Crystal	Space group	Case	Method	Remark	Result
SrAu2Si2	I4/mmm	(001) surface, ending in half a plane of Au over Si	r2SCAN	-	surface energy 1.2 J/m²
Bi$_{2}$BrRhSe$_{4}$	C2/m	-	r²SCAN+rVV10	-	nearest neighbours (Rh–Se) 2.53 Å; nearest neighbours (Bi–Se) 2.77 Å; nearest neighbours (Bi–Br) 3.19 Å
HgPSbSn$_{3}$	P2$_{1}$/m	(10$\bar{1}$) surface, outermost layer Hg, subsurface Sn and SnSb	r²SCAN+rVV10	-	tensile surface stress averaged over directions 0.0 N/m
CdCu$_{2}$GeSe$_{2}$Te$_{2}$	C2	self-trapped electron polaron	r²SCAN+rVV10	no self-trapped carrier was found	trapping energy 0.00 eV